Computed values

When Mn2SnO6 (P-31m) is calculated with r²SCAN+rVV10, the bulk modulus is 236 GPa.
When CrSn6Ge6Te13 (R3) is calculated with r²SCAN, the bulk modulus is 32 GPa.